Calculated properties

## Ni(001) bonded to Pb-terminated tetragonal perovskite-type PbTiO3(100)
r²SCAN+rVV10 results
remark: this method failed a lab check: a work of adhesion's change between two substrates
work of separation (WoS): 1.26 J m⁻²
W_adh (upper limit 2 × metal surface energy): 1.26 J m⁻²
Young's contact angle: 125 degrees

## GaAs/Al0.8125Ga0.1875As on GaAs(110)
HSE06 + SOC results
barrier height for electrons going from GaAs to Al0.8125Ga0.1875As: 0.188 eV
barrier height for holes going from GaAs to Al0.8125Ga0.1875As: 0.468 eV
theoretical band gap of GaAs: 1.304 eV
theoretical band gap of Al0.8125Ga0.1875As: 1.961 eV

## orthorhombic Pd7Se4(100) grown on cubic La2Hf2O7(110)
r²SCAN+rVV10 results
remark: this method failed a lab check: work of separation
work of interfacial separation: 0.79 J m⁻²

## single-layer TiS3/Mg(0001)
r²SCAN+rVV10 with HSE06 band edges results
remark: the sheet didn't stay whole; this method failed a lab check: a barrier's change between two contacts, against spectra
electron Schottky barrier: -0.07 eV
hole Schottky barrier: 1.185 eV

## R-3 CaSnO3(0001) on P41212 SiO2(101)
r²SCAN+rVV10 with HSE06 band edges results
barrier height for holes going from CaSnO3 to SiO2: 3.39 eV
barrier height for electrons going from SiO2 to CaSnO3: 0.64 eV

## amorphous Ga0.9Sr0.1O1.45 on 4H-SiC
r²SCAN with hybrid band edges results
remark: a learned potential made the glass; this method failed a lab check: barrier for electrons
barrier height for electrons going from 4H-SiC to Ga0.9Sr0.1O1.45: -0.902 eV

## bilayer CdCl2
r²SCAN+rVV10 results
interlayer separation energy: 0.184 J m⁻²
shear stiffness: 11.9 GPa/nm
interlayer distance between facing atomic planes: 2.970 Å

## Cmcm Sr3Sn2O7(100) on Pnma CaSnO3(010)
r²SCAN+rVV10 with HSE06 band edges results
barrier height for holes going from Sr3Sn2O7 to CaSnO3: 0.30 eV
barrier height for electrons going from CaSnO3 to Sr3Sn2O7: 0.22 eV

## Se substituting for Si at the Y3Si5(0001)/Si(111) interface, 0.65×10¹⁴ per cm²
r2SCAN results
remark: an idealized interface; this method failed its lab check
segregation energy relative to bulk silicon: -1.61 eV
impurity segregation energy (interface minus bulk Y3Si5): 1.48 eV
change in n-type Schottky barrier height (doped − undoped): -0.02 eV

## P6422 TaSi2(0001) on P63mc CdSe(10-10)
r²SCAN+rVV10 results
remark: this method failed a lab check: work of separation
work of interfacial separation: 1.27 J m⁻²

## Pd on 3C-SiC(001)
r2SCAN results
interfacial energy: -0.16 J m⁻²

## Nb3Te on 6H-SiC(0001)
r2SCAN results
interfacial energy: 1.81 J m⁻²

## crystalline AlNb/a-HfO2 gate stack
r²SCAN with HSE06 band edges results
remark: a learned potential made the glass; doubtful
hole Schottky barrier: 4.058 eV

## orthorhombic SrCaGe(001) grown on monoclinic Nb2O5(100)
r²SCAN+rVV10 results
work of interfacial separation: 1.54 J m⁻²
shortest film–substrate distance: 2.28 Å
interfacial dipole: -2.46 eV

## tetragonal CaMoO4(101) on rhombohedral Ba3Nb2O8(01-12)
r²SCAN+rVV10 with HSE06 band edges results
barrier height for holes going from CaMoO4 to Ba3Nb2O8: 0.02 eV
barrier height for electrons going from Ba3Nb2O8 to CaMoO4: -1.35 eV

## β-Al0.5Ga1.5O3/β-AlGaO3 on β-Al0.5Ga1.5O3(001)
a dielectric-dependent hybrid + SOC results
remark: this method failed a lab check: barrier for holes
barrier height for holes going from β-Al0.5Ga1.5O3 to β-AlGaO3: 0.131 eV